MnFe2Si [Fm-3m], Ru substituting for Fe, 1 in 16
functional: DFT-PBEsol
density of states within about 0.4 eV of the Fermi level: 0.795 states/eV per atom
spin polarisation near the Fermi level: 83.30 %
net spin moment of the cell: 24.01 μB
largest spin moment on one atom: 2.420 μB

Al6CuIr [P4/mmm, No. 123], Cu-site Co, 1 out of 4
functional: hybrid DFT (HSE06)
density of states within about 0.4 eV of the Fermi level: 0.330 states/eV per atom